At the HSE06 level, CuBr-IV shows a calculated least direct gap of 2.52 eV. When CuBr (F-43m) is measured, the band gap is 3.08 eV (direct).

At the r2SCAN level, Pt4CaSi4 (I422) shows a lowest optical vibration of 35 cm⁻¹, a highest vibration at Γ, without the longitudinal shift of 447 cm⁻¹ and a frequency of Ca with the other atoms held of 106 cm⁻¹.

At the rev-vdW-DF2 level, MoNbIn2S4 (P-6m2) shows a calculated band gap of 0.0 eV.

According to optB86b-vdW, GeCl2 (P4_12_12) has a volume of 28 Å³/atom.

At the r²SCAN+rVV10 level, SrSbI (P4/nmm) shows a density of 5.54 g/cm³, an energy above competing phases of 10 meV/atom, a cohesive energy of 3.48 eV/atom and a states at Fermi level of 0.17 per eV per atom.

According to r²SCAN+rVV10, SnLi2F4 (C2/m) has a quadrupole splitting of ¹¹⁹Sn of 3.45 mm/s.

According to r2SCAN, Pd2NbLi3 (P4/mmm) has a density of 5.61 g/cm³, an energy above competing phases of 73 meV/atom, a cohesive energy of 3.48 eV/atom and a states at Fermi level of 0.46 per eV per atom.

At the HSE06 level, KSbO2 (C2/c) shows a calculated band gap of 2.9 eV.

According to PBEsol, Li3Ge2Cl7 (P1) has an electronic permittivity of 4.07, a lowest optical vibration at Γ of 32 cm⁻¹, a highest vibration at Γ, with the longitudinal shift of 404 cm⁻¹ and a mean frequency of the polar vibrations of 73 cm⁻¹.

At the r2SCAN level, TcSiP (Cmc2_1) shows a density of 6.07 g/cm³ and a cohesive energy of 5.29 eV/atom.

According to r2SCAN, AuLaSiH (P-3m1) has a phonon-limited resistivity at 300 K of 47 μΩ cm.

At the r²SCAN with spin-orbit coupling, by independent particles and with the shift to HSE06's gap level, Ca2Sr2SbBr5 (Immm) (gap: HSE06, wavelength: 589, thickness: 500) (remark: rough) shows an absorption coefficient at 589 nm with spin-orbit coupling of 2.04 per μm.